DFT results

Task: estimate the DFT (PBEsol) result for Cu3 Sn1 (P63/mmc).
Answer: density of states within about 0.4 eV of the Fermi level 0.259 states/eV per atom

Q: What does DFT (PBEsol) give for a neutral Co vacancy (next to 11 Co and 1 Ge) in Co8Ge (I4/mmm) (27-atom cell)?
A: The density of states within about 0.4 eV of the Fermi level is 1.129 states/eV per atom, the spin polarisation near the Fermi level is -52.47 %, the net spin moment of the cell is 33.28 μB and the largest spin moment on one atom is 1.607 μB.

Task: estimate the vdW-DF2 result for C4 Hf5 N2 Zr1 (P3m1).
Answer: density of states within about 0.4 eV of the Fermi level 0.178 states/eV per atom

Q: What does DFT (PBEsol) give for Sn substituting for Ge (8-fold site) in Pd25Ge9 (P-3) (1 in 9)?
A: The density of states within about 0.4 eV of the Fermi level is 0.433 states/eV per atom.

Q: What does r2SCAN+SOC give for a neutral Ge vacancy (site 1 of 3) in Sr2Ir3AgGe4 (C222) (30-atom cell)?
A: The density of states within about 0.4 eV of the Fermi level is 0.554 states/eV per atom.

Q: What does HISS give for Au1 Ir2 Zn3 (Cmmm)?
A: The density of states within about 0.4 eV of the Fermi level is 0.155 states/eV per atom.

Task: estimate the MS-PBEl result for the Ta_Ca defect (4-fold site) in Ca5 Pd2 (P-1) (substituted fraction x = 1/20).
Answer: density of states within about 0.4 eV of the Fermi level 0.706 states/eV per atom

Task: estimate the r2SCAN+SOC result for Cu3 Ti4 (P6/mmm).
Answer: density of states within about 0.4 eV of the Fermi level 1.198 states/eV per atom

Task: estimate the r2SCAN meta-GGA result for Al4 Co3 Ni2 Ru3 (P2/m).
Answer: density of states within about 0.4 eV of the Fermi level 0.794 states/eV per atom, spin polarisation near the Fermi level -13.83 % and largest spin moment on one atom 1.321 μB

Task: estimate the GAM result for Sc7 Te1 (Cmcm).
Answer: density of states within about 0.4 eV of the Fermi level 1.300 states/eV per atom

Task: estimate the TM result for 2H-TaS2 (P63/mmc).
Answer: density of states within about 0.4 eV of the Fermi level 0.626 states/eV per atom

Q: What does DFT (PBEsol) give for Nb2CoSi2 (C2/m)?
A: The density of states within about 0.4 eV of the Fermi level is 0.567 states/eV per atom.

Task: estimate the AM05 result for Al2 Cu3 Ni3 (R3m).
Answer: density of states within about 0.4 eV of the Fermi level 0.537 states/eV per atom

Q: What does optB88-vdW give for C2 Ge5 Sn1 (P1)?
A: The density of states within about 0.4 eV of the Fermi level is 0.047 states/eV per atom.

Task: estimate the DFT (PBEsol) result for Al3 Ni1 Pt2 (R3m).
Answer: density of states within about 0.4 eV of the Fermi level 0.501 states/eV per atom, shear modulus (Hill average) 20.28 GPa, Young's modulus (Hill average) 58.15 GPa, elastic constant C11 165.4 GPa, elastic constant C12 135.9 GPa and elastic constant C13 128.9 GPa

Task: estimate the r2SCAN meta-GGA result for As1 Cu1 Ge1 Zr1 (P4/nmm).
Answer: density of states within about 0.4 eV of the Fermi level 0.195 states/eV per atom

Q: What does DFT (PBEsol) give for Ge3 Mo1 Pt2 (Pmc21)?
A: The density of states within about 0.4 eV of the Fermi level is 0.260 states/eV per atom, the shear modulus (Hill average) is 85.34 GPa, the Young's modulus (Hill average) is 222.2 GPa, the Poisson's ratio (Hill average) is 0.302, the longitudinal speed of sound in a polycrystal is 4.919 km/s and the transverse speed of sound in a polycrystal is 2.622 km/s.

Q: What does DFT-LDA give for the Cu_Ir defect (site 2 of 3) in Ca2 Ir4 Mn1 P3 (P-4m2) (25% Cu-doped) (remark: not the ground state)?
A: The density of states within about 0.4 eV of the Fermi level is 0.575 states/eV per atom, the spin polarisation near the Fermi level is 5.81 %, the net spin moment of the cell is 1.39 μB and the largest spin moment on one atom is 1.694 μB.

Task: estimate the PBEsol+SOC result for the Sn_Al defect in Ag1 Al3 Ti2 (R-3m) (substituted fraction x = 1/12).
Answer: density of states within about 0.4 eV of the Fermi level 0.863 states/eV per atom, net spin moment of the cell 0.026 μB and largest spin moment on one atom 0.006 μB

Task: estimate the r2SCAN+SOC result for vanadium incorporated on the Ta sublattice (site 2 of 4) in C2 N3 Ta4 W1 (P3m1) (substituted fraction x = 1/16).
Answer: density of states within about 0.4 eV of the Fermi level 0.287 states/eV per atom

Task: estimate the r2SCAN meta-GGA result for the Ge_Al defect (site 3 of 3) in Al4 Au3 Ca2 Mg1 (C222) (substituted fraction x = 1/12).
Answer: density of states within about 0.4 eV of the Fermi level 0.462 states/eV per atom

Task: estimate the r2SCAN meta-GGA result for Al1 In3 P4 (Cmce).
Answer: density of states within about 0.4 eV of the Fermi level 0.242 states/eV per atom

Task: estimate the DFT (PBEsol) result for the Cu_Zn⁰ defect (next to 7 Cu and 1 Ni) in Cu2 Ni1 Zn3 (P-3m1) (36 atoms/cell).
Answer: density of states within about 0.4 eV of the Fermi level 0.356 states/eV per atom

Q: What does r2SCAN+D3(BJ)-ATM+SOC give for the Nb_Ti defect in P-Ti3AlC (substituted fraction x = 1/24)?
A: The density of states within about 0.4 eV of the Fermi level is 0.648 states/eV per atom.

Q: What does HSE06 hybrid DFT give for Mg1 Pd1 Si2 Sr1 (I-4m2)?
A: The density of states within about 0.4 eV of the Fermi level is 0.273 states/eV per atom.

Task: estimate the DFT (PBEsol) result for Ag1 In5 Y3 (P31m).
Answer: density of states within about 0.4 eV of the Fermi level 0.448 states/eV per atom

Q: What does DFT (PBEsol) give for La1 Pd6 Te2 (Cm)?
A: The density of states within about 0.4 eV of the Fermi level is 0.489 states/eV per atom.

Task: estimate the DFT-LDA result for the V_Al⁰ defect (site 7 of 8) in Al8 Cu1 Ti3 (Imm2) (24 atoms/cell).
Answer: density of states within about 0.4 eV of the Fermi level 0.525 states/eV per atom

Q: What does BEEF-vdW give for Ge2 Ta1 Ti2 Zr1 (P4mm)?
A: The density of states within about 0.4 eV of the Fermi level is 0.715 states/eV per atom.

Task: estimate the optB86b-vdW result for Bi9 La2 Sr1 (P4/mmm).
Answer: density of states within about 0.4 eV of the Fermi level 0.545 states/eV per atom

Task: estimate the DFT (PBEsol) result for the Ta_V defect in Au3 V1 (Pmmn) (substituted fraction x = 1/8).
Answer: density of states within about 0.4 eV of the Fermi level 0.815 states/eV per atom, spin polarisation near the Fermi level 10.13 %, net spin moment of the cell 2.016 μB and largest spin moment on one atom 2.112 μB

Task: estimate the DFT (PBEsol) result for Al7 Ge1 Ti8 (Immm) (closely spaced dopants).
Answer: density of states within about 0.4 eV of the Fermi level 0.824 states/eV per atom and interaction energy of the pair (negative for attraction) 0.053 eV